A Ge substitutional on Ga in AgZnGa (No. 156) (substitution level 1/9) was studied in DFT-PBEsol (remark: doubtful), where its energy of substitution equals 0.34 eV.

Within DFT (r2SCAN), a Co substitutional on Cu in MoCuAl$_{4}$ (No. 123) (substitution level 1/4) is found to have an energy of substitution of 0.12 eV.

An In substitutional on Cu in La$_{2}$Cu$_{2}$O$_{5}$ (No. 55) (substitution level 1/8) was studied in DFT (r2SCAN), where its energy of substitution equals -0.72 eV.

Within r2SCAN+rVV10, a Re substitutional on Al (site 1 of 2) in monocalcium aluminate (No. 11) (substitution level 1/8) is found to have an energy of substitution of 7.26 eV.

Within r2SCAN-L, a Mn substitutional on Ti in K$_{2}$TiNbO$_{6}$ (No. 99) (substitution level 1/4) (remark: doubtful: it includes the strain energy of another functional's geometry) is found to have an energy of substitution of 3.93 eV.

Within DFT (LDA), N substituting for C (next to 6 Ti) in Ti3TaC2As2 (P3m1) (1 in 8) (remark: doubtful: it includes the strain energy of another functional's geometry) is found to have an energy of substitution of -2.46 eV.

Sc substituting for Mo (site 2 of 2) in WTiMo2S8 (Pmm2) (1 in 4) was studied in PET-OMAD-S (machine-learned potential) (remark: doubtful: it includes the strain energy of another functional's geometry), where its energy of substitution equals -0.27 eV.

Within DFT-PBEsol, a Sn substitutional on Al (site 3 of 3) in ScAlN$_{2}$ (No. 12) (substitution level 1/8) is found to have an energy of substitution of 3.92 eV.

Within DFT-PBEsol, a Co substitutional on Ru in RuAgF$_{6}$ (No. 163) (substitution level 1/6) is found to have an energy of substitution of 1.18 eV.

Zr substituting for Sn in LiNbO3-type ZnSnO3 (R3c) (1 in 8) was studied in DFT (r2SCAN), where its energy of substitution equals -5.33 eV.

Bi substituting for Si (site 2 of 2) in CaSi3 (I4/mmm) (1 in 48) was studied in hybrid DFT (HSE06), where its energy of substitution equals 0.75 eV.

A Mg substitutional on Ca in BaCaGe (No. 62) (substitution level 1/8) was studied in hybrid DFT (HSE06) (remark: doubtful: it includes the strain energy of another functional's geometry), where its energy of substitution equals 0.38 eV.